Relaxed structures from a DFT study of these cases:
- Ag on W's site in W2N (I41/amd)
- Ag on N's site in W2N (I41/amd)
- interstitial Ag in W2N (I41/amd)
- Ag migration by the interstitial mechanism in W2N (I41/amd)
- Ag migration by the vacancy mechanism in W2N (I41/amd)

They can include metastable forms and reference structures, such as a clean host or a free molecule. Learned potentials proposed many of the starting structures, and made any amorphous part.

The perfect supercell (32 N and 64 W atoms), relaxed in r2SCAN:
96
Lattice="0 -8.576 7.8601 -8.576 0 -7.8601 0 -8.576 -7.8601" pbc="T T T"
W -6.436 -8.576 -11.936
N -6.436 -10.72 -11.791
N -6.436 -6.432 -11.791
W -4.292 -8.576 -9.971
N -6.436 -12.864 -9.826
N -6.436 -8.576 -9.826
N -2.148 -8.576 -9.826
N -6.436 -4.288 -9.826
W -6.436 -10.72 -9.68
W -6.436 -6.432 -9.68
W -4.292 -10.72 -8.006
W -4.292 -6.432 -8.006
N -4.292 -12.864 -7.861
N -4.292 -8.576 -7.861
N -0.004 -8.576 -7.861
N -4.292 -4.288 -7.861
W -6.436 -12.864 -7.715
W -6.436 -8.576 -7.715
W -2.148 -8.576 -7.715
W -6.436 -4.288 -7.715
W -6.436 -15.008 -6.041
W -6.436 -10.72 -6.041
W -2.148 -10.72 -6.041
W -6.436 -6.432 -6.041
W -2.148 -6.432 -6.041
W -6.436 -2.145 -6.041
N -4.292 -15.008 -5.896
N -4.292 -10.72 -5.896
N -0.004 -10.72 -5.896
N -4.292 -6.432 -5.896
N -0.004 -6.432 -5.896
N -4.292 -2.144 -5.896
W -4.292 -12.864 -5.75
W -4.292 -8.576 -5.75
W -4.292 -4.288 -5.75
W -0.004 -8.576 -5.75
W -6.436 -12.864 -4.076
W -2.148 -12.864 -4.076
W -6.436 -8.576 -4.076
W -2.148 -8.576 -4.076
W -6.435 -4.288 -4.076
W -2.147 -4.288 -4.076
N -2.148 -15.008 -3.931
N -6.436 -10.72 -3.931
N -2.148 -10.72 -3.931
N -6.436 -6.432 -3.93
N -2.148 -6.432 -3.931
N -2.148 -2.144 -3.931
W -4.292 -15.008 -3.785
W -4.292 -10.72 -3.785
W -0.004 -10.72 -3.785
W -4.292 -6.432 -3.785
W -0.004 -6.431 -3.785
W -4.292 -2.144 -3.785
W -4.292 -12.864 -2.111
W -0.004 -12.864 -2.111
W -4.292 -8.576 -2.111
W -0.004 -8.576 -2.111
W -4.292 -4.288 -2.111
W -0.004 -4.288 -2.111
N -2.148 -12.864 -1.966
N -6.436 -8.576 -1.966
N -2.148 -8.576 -1.966
N -2.148 -4.288 -1.966
W -2.148 -15.008 -1.82
W -6.436 -10.72 -1.82
W -2.148 -10.72 -1.82
W -6.436 -6.432 -1.82
W -2.148 -6.432 -1.82
W -2.148 -2.144 -1.82
W -0.004 -15.008 -0.146
W -4.292 -10.72 -0.146
W -0.004 -10.72 -0.146
W -4.292 -6.432 -0.146
W -0.004 -6.432 -0.146
W -0.004 -2.144 -0.146
N -0.004 -12.864 0
N -4.292 -8.576 -0.001
N -0.004 -8.576 -0.001
N -0.004 -4.288 0
W -2.148 -12.864 0.145
W -6.436 -8.576 0.145
W -2.148 -8.576 0.145
W -2.148 -4.288 0.145
W -2.148 -10.72 1.819
W -2.148 -6.433 1.819
N -0.004 -10.72 1.964
N -0.004 -6.432 1.964
W -0.004 -12.864 2.11
W -4.292 -8.576 2.11
W -0.004 -8.576 2.11
W -0.003 -4.288 2.11
W -2.148 -8.576 3.784
W -0.004 -10.72 4.075
W -0.004 -6.432 4.075
W -0.004 -8.576 5.749
